* ZnGeO3 (Pnma), (100) surface, 5.1 Å film: MS-B86bl ionisation energy 6.16 eV
* Co2ZnGe (P4/mmm): MACE-MPA-0 (machine-learned potential) volume 11.9 A^3/atom
* RuCo7Si8 (#146), neutral Co vacancy (V_{Co}) (site 2 of 3), 32-site supercell, all Δμ = 0 relative to the elemental phases: vdW-DF2 (remark: doubtful: it includes the strain energy of another functional's geometry) formation enthalpy 0.41 eV
* NiCu2Al (#8), neutral Cu vacancy (V_{Cu}) (next to 3 Al and 9 Cu), periodic cell with 36 atoms: GGA-PBEsol near-Fermi-level density of states (DOS, window half-width ≈ 0.4 eV) 0.533 states/eV per atom
* Ba4Bi2S (C2/m), (100) surface, 12.3 Å film: r2SCAN+SOC E_vac − E_CBM 1.87 eV
* Ru4FeIr4 (#139): PET-OMat-S (machine-learned potential) volume 13.8 A^3/atom
* HfPt2Ni (P4/mmm), Sc substituting for Hf, 1 in 8: r2SCAN+rVV10 substitution energy E_sub -0.34 eV
* ZrP2O6F2 (P-3m1), sheet, 2 layers: HSE06+D3 mean NN distance 1.561 Å, height difference Δz between the highest and lowest atoms 12.44 Å, average layer spacing d_avg 6.166 Å